Computed values

Q: What does hybrid DFT (HSE06) give for the NiAgF₂(112̄0) surface (No. 166) (4.4-Å-thick slab)?
A: The maximum local spin moment is 1.788 Bohr magnetons.

Task: estimate the SG4 result for the W_Nb defect in NbNi₅ (No. 216) (site fraction 1/4).
Answer: density of electronic states g(E) within roughly 0.4 eV on either side of the Fermi level 0.898 states/eV per atom

Q: What does optB88-vdW give for the V₂NbTa₂C₅(110) surface (No. 139) (4.3-Å-thick slab)?
A: The density of electronic states g(E) within roughly 0.2 eV on either side of the Fermi level is 0.450 states/eV per atom.

Task: estimate the r2SCAN+SOC result for the Sb_Pb defect in Y₃PbC (No. 221) (site fraction 1/8).
Answer: density of electronic states g(E) within roughly 0.4 eV on either side of the Fermi level 0.436 states/eV per atom

Q: What does DFT-PBEsol give for the SrHgPb(112̄0) surface (No. 186) (5.0-Å-thick slab)?
A: The EA is 3.2 eV.

Q: What does r2SCAN+rVV10 give for the Co₄CuAl₅(110) surface (No. 123) (8.0-Å-thick slab)?
A: The density of electronic states g(E) within roughly 0.2 eV on either side of the Fermi level is 0.567 states/eV per atom.

Task: estimate the BEEF-vdW result for ZrCo2Ni4 (I4/mmm).
Answer: total magnetic moment per atom 0.5 μB/atom

Q: What does HISS+SOC give for a nanosheet of Hf₂Pt₃S₇Se₃?
A: The calculated widest band gap in the vicinity of the Fermi level is 1.866 eV and the calculated occupied-unoccupied gap is 1.866 eV.

Task: estimate the DFT-PBEsol result for LaRhPF (P4/nmm) (remark: without LO-TO splitting).
Answer: top zone-centre optical mode 388 cm⁻¹

Q: What does r2SCAN+SOC give for the Au_Cu (q = 0) defect (4-fold site) in Ba₂AuCu₃As₄ (No. 115) (relative to the pure elements, supercell of 40 atoms) (remark: doubtful: it includes the strain energy of another functional's geometry)?
A: The defect formation energy is 0.0 eV.

Task: estimate the DFT-PBEsol result for the V_Ge (q = 0) defect (next to 3 Ge and 1 Sn) in ordered Sn₀.₄Ge₀.₆ (No. 8) (30 atoms/cell) (remark: doubtful: a label or description may not fit the structure that was computed).
Answer: density of electronic states g(E) within roughly 0.4 eV on either side of the Fermi level 0.250 states/eV per atom

Q: What does HISS+SOC give for the MoIr(110) surface (No. 123) (9.7-Å-thick slab)?
A: The calculated VBM–CBM gap is 0.0 eV.
Experimentally, bulk MoIr (Pmma) has a band gap of 0 eV (a metal, no gap).

Q: What does DFT-PBEsol give for a neutral In vacancy (next to 10 Ag and 2 Sb) in Ag10In3SnSb2 (Pm) (32-atom cell)?
A: The density of electronic states g(E) within roughly 0.4 eV on either side of the Fermi level is 0.322 states/eV per atom.

Task: estimate the DFT (LDA) result for the LaRuSn₃(100) surface (No. 107) (4.7-Å-thick slab).
Answer: work function Φ 4.1 eV

Q: What does DFT-PBEsol give for the AgCu₂GaS₄(010) surface (No. 31) (12.7-Å-thick slab)?
A: The work function Φ is 5.6 eV.

Task: estimate the WC result for the Ge_Zn defect in chalcopyrite zinc silicon arsenide (with 6.25% germanium).
Answer: total spin moment per cell 0.001 Bohr magnetons and maximum local spin moment 0.001 Bohr magnetons